Within PBEsol, Li3BiS4 in I-42m is found to have a bulk modulus K of 30 GPa.